Calculated properties

Calculations on calcium molybdenum oxide (CaMo$_2$O$_4$) (space group Fd$\bar{3}$m, no. 227) with Boltzmann equation in r²SCAN+U (remark: without scattering by spins) yield a r2SCAN+U Boltzmann-transport phonon thermal conductivity anisotropy factor (highest/lowest direction) at T = 300 K of 1.00, a lattice thermal conductivity along the least conductive direction at 300 K (BTE, r2SCAN+U) of 13.79 W m⁻¹ K⁻¹ and an average lattice thermal conductivity at 300 K (r2SCAN+U) of 13.8 W m⁻¹ K⁻¹. Calculations on magnesium zinc sulfide (Mg$_3$ZnS$_4$) (space group Pmn2$_1$, no. 31) (temperature: 300) with Boltzmann equation in PET-MAD, on a structure that the potential relaxed and DFT didn't yield a relative coherence contribution to the lattice thermal conductivity at 300 K (BTE, machine-learned potential) of 1.40 %, a relative contribution of four-phonon processes to the scattering of heat-carrying modes at 300 K, from the Boltzmann transport equation with a machine-learned potential of 9.0 %, a phonon mean free path at 50% cumulative lattice thermal conductivity at 300 K (BTE, machine-learning potential) of 103.7 nm, a κ$_{lat}$ (a axis, 300 K, MLIP-BTE) of 15.95 W m⁻¹ K⁻¹, a MLIP-based phonon thermal conductivity in the b direction at 300 K from Boltzmann transport theory of 13.84 W m⁻¹ K⁻¹ and a c-axis phonon thermal conductivity κ$_{ph}$ at T = 300 K (Boltzmann transport equation, MLFF) of 16.04 W m⁻¹ K⁻¹. With r2SCAN, we obtain for C14 Laves phase Na2Ba (space group P63/mmc) a r2SCAN plasma frequency of 2.17 eV, a resistivity due to phonon scattering at 77 K, calculated with Ziman's formula of 8.35 uOhm cm, a τ$_{Drude}$ (300 K, r2SCAN) of 27.7 fs, a temperature coefficient of resistivity (TCR) due to electron-phonon scattering at 300 K, calculated with r2SCAN of 0.341 % per K, a resistivity ratio of the least conductive to the most conductive direction at the r2SCAN level of 1.81 and a phonon-limited resistivity at 300 K along the most conductive direction (r2SCAN) of 31.88 uOhm cm. With r2SCAN, we obtain for a (11$\bar{1}$)-oriented surface of Zr-Fe-Ni compound Zr$_2$Fe$_2$Ni$_5$ (space group C2/m, no. 12) an E$_{surf}$ of 2.3 J/m2. With r2SCAN, we obtain for ThRe2Si2 (space group Imma, #74) an electron-phonon resistivity at 300 K of 57 uOhm cm. With Boltzmann equation in the hybrid HSE06, we obtain for Cu$_2$ZnSnTe$_2$Se$_2$ (space group C2, no. 5) a ratio of coherences' conductivity κ$_C$ to total lattice thermal conductivity at 300 K (Boltzmann equation, HSE06) of 1.90 %, a κ$_{lat}$ anisotropy (most conductive over least conductive direction) at T = 300 K in HSE06 of 1.14, a κ$_L$ along the lowest-κ$_L$ direction (HSE06, 300 K) of 4.91 W m⁻¹ K⁻¹, a HSE06 average phonon linewidth-to-frequency ratio at 300 K of 2.1 % and an average lattice thermal conductivity at 300 K from the Boltzmann transport equation (HSE06) of 5.35 W m⁻¹ K⁻¹. Calculations on Mo5Ge3 (space group I4/mcm) with r2SCAN yield a current spin polarisation (positive for majority spin) of 0.00 %, a minimum plasma energy ħω_p over all directions of 2.98 eV, a maximum directional plasma frequency ω$_p$,max of 3.34 eV, a resistivity–mean free path product of 17.3 10⁻¹⁶ Ω m², a ρλ figure of merit along the optimum axis of 14.7 10⁻¹⁶ Ω m² and a resistivity–mean free path product along the least favorable axis of 18.9 10⁻¹⁶ Ω m². With r2SCAN, we obtain for Sc3MgNi4 (space group R-3m) a current spin polarisation (positive for majority spin) of 0.00 %, a minimum plasma energy ħω_p over all directions of 5.42 eV, a maximum directional plasma frequency ω$_p$,max of 5.50 eV, a resistivity–mean free path product of 8.9 10⁻¹⁶ Ω m², a ρλ figure of merit along the optimum axis of 8.8 10⁻¹⁶ Ω m² and a resistivity–mean free path product along the least favorable axis of 9.1 10⁻¹⁶ Ω m².